monoclinic ZrO2 (space group P21/c), N on O's site next to interstitial F, charge -1, spin 1/2, on the O site with 3 Zr at a mean 2.09 Å, about C1 symmetry, nucleus: Zr with 6 O at 2.07 to 2.35 Å, 1 N at 2.13 Å and 1 F at 2.54 Å, 2.13 Å from the atom with the most spin by r2SCAN on HSE06 geometries (remark: this charge is never the stable one; the isotropic part is numerically unsure by about 3 MHz; the isotropic part lacks core polarization; in a test radical the isotropic part was over 25% off the all-electron value) => isotropic hyperfine parameter a for zirconium-91 -1.32 MHz
Pt(111)/w-Al0.67Sc0.33N(0001)/Pt(111) capacitor in short circuit, 8 cation planes thick, ordered alloy with zigzag chains of the rarer cation, fcc Pt strained to fit the film, abrupt single-domain model, polarized from bottom to top, with one added N atom in the bottom electrode, one per 55 Å², neutral cell by RPBE on r2SCAN+rVV10 geometries (remark: not checked against measurements) => uncorrected E_form of the added N (reference N2, 0 K) 1.62 eV